According to r²SCAN, intermetallic NbRhPd2 (I4/mmm, No. 139) has an imaginary dielectric function ε_2 (interband only) at 3 eV of 35 and an imaginary dielectric function ε_2 (interband only) at 5 eV of 7.4.
At the r²SCAN level, nickel iron chromium sulfide (NiFeCr4S8) (F-43m, No. 216) shows an imaginary dielectric function ε_2 (interband only) at 3 eV of 7.1 and an imaginary dielectric function ε_2 (interband only) at 5 eV of 6.8.